First-principles data

Bi adatom on a freestanding 1T-phase ZrSe2 monolayer was studied in DFT-HSE06 (remark: not checked against measurements), where its binding energy of the free neutral atom to the sheet (positive if bound) equals 0.47 eV. Within r2SCAN+rVV10, an adatom of S on free-standing monolayer phosphorene (remark: not checked against measurements) is found to have a binding energy of the free neutral atom to the sheet (positive if bound) of 3.08 eV. O adatom on a freestanding 1T-phase PtS2 monolayer was studied in rev-vdW-DF2 (remark: not checked against measurements), where its binding energy of the free neutral atom to the sheet (positive if bound) equals 4.08 eV. Within rev-vdW-DF2, substrate-free 1L 2H-WSe2 with one Sb adatom (remark: not checked against measurements) is found to have a binding energy of the free neutral atom to the sheet (positive if bound) of 0.30 eV. Within DFT-HSE06, isolated Co adatom on an unsupported hBN monolayer (remark: not checked against measurements) is found to have a binding energy of the free neutral atom to the sheet (positive if bound) of -0.03 eV. substrate-free 1L 2H-MoSe2 with one Cu adatom was studied in r2SCAN+rVV10 (remark: not checked against measurements), where its binding energy of the free neutral atom to the sheet (positive if bound) equals 1.63 eV. substrate-free 1L 2H-WS2 with one Mo adatom was studied in DFT-HSE06 (remark: the same atoms are lower as another defect; not checked against measurements), where its binding energy of the free neutral atom to the sheet (positive if bound) equals 0.36 eV. interstitial Zr inside the layer in free-standing monolayer 1T-ZrS2 was studied in DFT-HSE06 (remark: depends on the cell's size; the same atoms are lower as another defect; not checked against measurements), where its binding energy of the free neutral atom to the sheet (positive if bound) equals 4.81 eV. interstitial Cu inside the layer in free-standing monolayer InSe was studied in r2SCAN+rVV10 (remark: depends on the cell's size; the same atoms are lower as another defect; not checked against measurements), where its binding energy of the free neutral atom to the sheet (positive if bound) equals 2.15 eV. Within DFT-HSE06, O adatom on a freestanding 1T-phase HfS2 monolayer (remark: the same atoms are lower as another defect; not checked against measurements) is found to have a binding energy of the free neutral atom to the sheet (positive if bound) of 3.16 eV. the Se adatom on free-standing monolayer SnSe (puckered) was studied in DFT-HSE06 (remark: not checked against measurements), where its binding energy of the free neutral atom to the sheet (positive if bound) equals 1.99 eV. Sb adatom on a freestanding 1T-phase SnS2 monolayer was studied in r2SCAN+rVV10 (remark: depends on the cell's size; a carrier spreads over the cell; not checked against measurements), where its binding energy of the free neutral atom to the sheet (positive if bound) equals 0.99 eV. an adatom of S on free-standing monolayer MoS2 (2H) under 2% biaxial compression was studied in r2SCAN+rVV10 (remark: not checked against measurements), where its binding energy of the free neutral atom to the sheet (positive if bound) equals 2.01 eV. Within r2SCAN+rVV10, F adsorbed on free-standing single-layer SnO (remark: not checked against measurements) is found to have a binding energy of the free neutral atom to the sheet (positive if bound) of 3.20 eV. Within r2SCAN+rVV10, the in-layer Se interstitial in free-standing GaSe monolayer (remark: not checked against measurements) is found to have a binding energy of the free neutral atom to the sheet (positive if bound) of 2.02 eV. Within r2SCAN+rVV10, Au adatom on a freestanding 1T-phase PtSe2 monolayer (remark: not checked against measurements) is found to have a binding energy of the free neutral atom to the sheet (positive if bound) of 1.57 eV. Within DFT-HSE06, an adatom of O on free-standing monolayer SnS (puckered) (remark: not checked against measurements) is found to have a binding energy of the free neutral atom to the sheet (positive if bound) of 3.69 eV. substrate-free 1L 2H-MoTe2 with one Cu adatom was studied in rev-vdW-DF2 (remark: the same atoms are lower as another defect; not checked against measurements), where its binding energy of the free neutral atom to the sheet (positive if bound) equals 1.36 eV. Within DFT-HSE06, Au adsorbed on free-standing single-layer GaTe (remark: the same atoms are lower as another defect; not checked against measurements) is found to have a binding energy of the free neutral atom to the sheet (positive if bound) of 0.93 eV. Within rev-vdW-DF2, an adatom of H on free-standing monolayer 1T-SnSe2 (remark: depends on the cell's size; not checked against measurements) is found to have a binding energy of the free neutral atom to the sheet (positive if bound) of 1.99 eV. Within DFT-HSE06, substrate-free 1L 2H-WTe2 with one Au adatom (remark: not checked against measurements) is found to have a binding energy of the free neutral atom to the sheet (positive if bound) of 0.72 eV. Within DFT-HSE06, an adatom of Sb on free-standing monolayer antimonene (buckled honeycomb) (remark: depends on the cell's size; not checked against measurements) is found to have a binding energy of the free neutral atom to the sheet (positive if bound) of 1.23 eV. an adatom of Au on free-standing monolayer GeS (puckered) was studied in r2SCAN+rVV10 (remark: not checked against measurements), where its binding energy of the free neutral atom to the sheet (positive if bound) equals 1.94 eV. Within DFT-HSE06, an adatom of Au on the S face on free-standing monolayer MoSSe (Janus 2H) (remark: not checked against measurements) is found to have a binding energy of the free neutral atom to the sheet (positive if bound) of 0.48 eV.